First-principles data

Q: What does PBEsol give for CoNi3Cu6 (C2, #5)?
A: The V/N is 10.9 Å^3/atom.